{"compound": "diamond cubic Si", "system": "point defect Pt_Si, net spin 0 μB at charge 0 and 1 μB at charge -1", "method": "r2SCAN", "remark": "the spin is unsure; the carrier changes its orbital on the way; such barriers missed their lab check, and real ones can be far lower", "Marcus barrier for electron capture in charge state 0 [eV]": 0.00}
{"compound": "monoclinic HfO2", "space_group": "P21/c", "system": "Ru on Hf's site, net spin 1 μB at charge -3 and 0 μB at charge -4, in a metastable form at charge -3", "method": "HISS", "remark": "one charge is never the lowest (negative U); a lower electronic state was found; the carrier changes its orbital on the way; one vibration describes it poorly; the host also self-traps holes; such barriers missed their lab check, and real ones can be far lower", "Marcus barrier for valence-band hole capture by the -4 charge state [eV]": 1.78}